Co1 Cu2 O2 Se2 Sr2 in I4/mmm was studied in r²SCAN+rVV10, without spin-orbit coupling, averaged at 300 K, over all directions, where its mean hole effective mass m_h* equals 1.89 m_e.
Within r²SCAN+rVV10, averaged at 300 K, monoclinic Sr2SiO4 is found to have a mean hole effective mass m_h* of 4.49 m_e.
Within r²SCAN+rVV10, without spin-orbit coupling, averaged at 300 K, over all directions, Be1 Se2 Zn1 in I-42d is found to have a mean hole effective mass m_h* of 0.63 m_e.
zircon-type ScVO4 in I41/amd was studied in r²SCAN+rVV10, averaged at 300 K, where its mean hole effective mass m_h* equals 3.55 m_e.
Al1 Cd1 S1 Sb1 in R3m was studied in r²SCAN+rVV10, without spin-orbit coupling, averaged at 300 K, over all directions, where its mean hole effective mass m_h* equals 0.44 m_e.
Within r²SCAN+rVV10, without spin-orbit coupling, averaged at 300 K, over all directions, Ca1 Ge1 Se2 in P21/c is found to have a mean hole effective mass m_h* of 0.26 m_e.
Within r²SCAN+rVV10, without spin-orbit coupling, averaged at 300 K, over all directions, Li1 Lu1 S2 in R-3m is found to have a mean hole effective mass m_h* of 0.89 m_e.
Al1 Nd1 O4 Sr1 in I4mm was studied in r²SCAN+rVV10, averaged at 300 K, where its mean hole effective mass m_h* equals 1.37 m_e.